Simulation summary

compound  space group  functional  result
tetragonal SrRh4Sb2  P42/mnm  r²SCAN  formation energy -0.55 eV/atom
orthorhombic K2AsH  Cmcm  r²SCAN+rVV10  nearest neighbours (As–H) 1.54 Å; nearest neighbours (K–H) 2.87 Å
K4Ce3ThS8  R-3m  HSE06  computed band gap 0.00 eV
orthorhombic Fe2Co3Zn  Cmmm  r²SCAN  absorption of a small sphere in water (400 to 700 nm) 14 μm²/μm³; absorption of a small sphere in water (700 to 1350 nm) 5.5 μm²/μm³